formula; system; method; remark; result
amorphous indium gallium oxide with an atomic In:Ga ratio of 2:1; undefected; HSE06 ΔSCF on r2SCAN geometries; "such values missed their lab check; a learned potential made the glass"; "change in the mean binding-energy difference O 1s minus Ga 2p relative to crystalline β-Ga2O3, mean over 8 quenched samples -0.42 eV; shift of the mean binding-energy separation EB(O 1s) − EB(Ga 2p) from its crystalline β-Ga2O3 value, lowest of 8 quenched samples -0.49 eV; Δ⟨BE(O 1s) − BE(Ga 2p)⟩ vs crystalline β-Ga2O3, max over 8 quenched samples -0.34 eV; 1-sigma scatter of the change in the average XPS binding energy difference O 1s − Ga 2p (8 quenched samples) 0.05 eV; shift in mean EB(O 1s) − EB(In 3d) with respect to crystalline In2O3, mean over 8 quenched samples -0.03 eV; lowest shift among 8 quenched samples in the mean O 1s minus In 3d binding-energy difference, referenced to crystalline In2O3 -0.13 eV"
amorphous gallium zinc oxide with an atomic Ga:Zn ratio of 1:5; defect-free, melt-quenched sample 6; r2SCAN ΔSCF; "such values missed their lab check; a learned potential made the glass"; "Δ(ΔBE) vs. crystalline β-Ga2O3 (mean O 1s BE minus mean Ga 2p BE) -0.22 eV; shift in the average binding-energy separation (O 1s minus Zn 2p) with respect to crystalline ZnO -0.42 eV"